Within rev-vdW-DF2, the Si-terminated TaSi2(10-12) surface with one Si atom at 4.2 Å depth replaced by H (including vacancy formation, with H sitting at the side of the vacancy) is found to have a height h of H above the top atoms of the bare surface of -3.39 Å, a H off-centering distance of 1.08 Å, a d_min(H–Ta) of 1.90 Å, a Bader net atomic charge Q(H) of -0.38 e and a Δr_max (host atoms) of 0.12 Å.
a single H_Si substitution in the top atomic plane of the Si-terminated (021) surface of C49-TiSi2 (axes a < c < b, H sits at the side of the vacancy, whose formation is included) was studied in rev-vdW-DF2 (remark: the real surface would probably be partly covered by its own adatoms), where its height h of H above the top atoms of the bare surface equals -0.06 Å, its H off-centering distance equals 1.71 Å, its d_min(H–Ti) equals 1.93 Å, its Bader net atomic charge Q(H) equals -0.50 e and its Δr_max (host atoms) equals 0.21 Å.